Simulation summary

1. SnGe4Si (space group P3m1), neutral Cu interstitial, 54-atom cell: DFT-PBE calculated gap between filled and empty levels 0.000 eV
2. TiCrO4 (space group Pmn21), (100) surface, 5.8 Å film: WC largest spin moment on one atom 2.390 μB